Computed values

r²SCAN predicts that Pb3GeO8 (R-3) (remark: without LO-TO splitting) has a highest zone-center phonon of 649 cm-1. r²SCAN predicts that bismuth(III) telluride (C2/m, no. 12) has a calculated band gap of 0.88 eV. Experimentally, Bi2Te3 (Sb2Te3 type) has a band gap of 0.13 eV (single crystal, 290 K, indirect, nearly intrinsic crystal, optical transmission). LC-ωPBE predicts that MgZnSe2 (P-4m2) (at 1 GPa) has a calculated smallest direct gap of 7.597 eV. GGA-PBEsol gives BSi2As (I-42d, no. 122) (remark: without LO-TO splitting) a highest zone-center phonon of 747 cm-1. SCAN+rVV10 predicts that SnWS4 (Cm, no. 8) has a volume of 20.9 Å³/atom. PET-MAD-S 1.6+D3(BJ) (machine-learned potential) predicts that Sn2PbSiO8 (Cmmm, no. 65) has a bulk modulus of 208 GPa. TM predicts that Ga3AlAsN3 (Pm, no. 6) has a density of states within about 0.2 eV of the Fermi level of 0.080 states/eV per atom. GGA-PBEsol gives YNbS4 (P2/c, no. 13) (remark: without LO-TO splitting) a highest zone-center phonon of 426 cm-1. HSE predicts that LaBiAl2O6 (Imm2) (+3% uniaxial strain along [100]) has a lowest optical phonon at the zone centre (negative if imaginary) of 33.18 cm⁻¹. HSE06+D3 predicts that Cd2Ga2S5 (P-3m1, no. 164) has a calculated band gap of 1.45 eV. GGA-PBEsol predicts that TaIr (Pnma, no. 62) (remark: without LO-TO splitting) has a highest zone-center phonon of 193 cm-1. rMS-RPBEl predicts that W3Cr (Pm-3n, no. 223) has a calculated band gap of 0.00 eV. GGA-PBEsol gives RuPd (P-3m1) a formation energy of 0.04 eV/atom. r²SCAN+D3(BJ) predicts that Zr3S5Se (Cm) has a volume of 23.3 Å³/atom. r²SCAN gives La3In2 (I4/mmm) (remark: doubtful: it relaxed to a cell whose proportions differ from the given one's by over 8%; without LO-TO splitting) a highest zone-center phonon of 108 cm-1. PET-MAD-S 1.6 (machine-learned potential) gives TlGaF4 (P4/mmm, no. 123) a bulk modulus of 63 GPa. r²SCAN gives MoMnAl (I4mm, no. 107) a density of states within about 0.2 eV of the Fermi level of 0.459 states/eV per atom and a mean Fermi velocity of 3.590 10⁵ m/s. HSE predicts that NiAsSe (Pmn21, no. 31) has a density of states within about 0.2 eV of the Fermi level of 0.451 states/eV per atom. GGA-PBEsol predicts that Ca2Co4Si2GeSb (Amm2, no. 38) has a density of states within about 0.4 eV of the Fermi level of 0.605 states/eV per atom, a shear modulus (Hill average) of 65.92 GPa, a Young's modulus (Hill average) of 164.6 GPa, a highest zone-centre vibration of the computed cell of 401.6 cm⁻¹, an energy of mixing from CaCo2SiGe and CaCo2SiSb in the I4mm structure of 9.275 meV/atom and a Poisson's ratio (Hill average) of 0.248. GGA-PBEsol gives Mg2Zn3S2Te3 (R3m, no. 160) a bulk modulus of 50 GPa. HSE predicts that B4PAsSb2 (R3m, no. 160) (+1% axial strain in the [11-20] direction) (remark: without LO-TO splitting) has a highest zone-center phonon of 776 cm-1. PET-MAD-S 1.6 (machine-learned potential) gives CaMgS2 (R-3m, no. 166) a mean lattice thermal conductivity at 300 K of 10.14 W/(m K), a lattice thermal conductivity across the c axis at 300 K of 9.439 W/(m K), a lattice thermal conductivity along the c axis at 300 K of 11.53 W/(m K) and a mean lattice thermal conductivity at 300 K with a single isotope of each element of 10.57 W/(m K). HSE06+D3 gives phosphonium bromide (P4/nmm, no. 129) (remark: without LO-TO splitting) a highest zone-center phonon of 2496 cm-1. HSE gives wurtz-stannite Ag2CdSiS4 (remark: without LO-TO splitting) a highest zone-center phonon of 528 cm-1.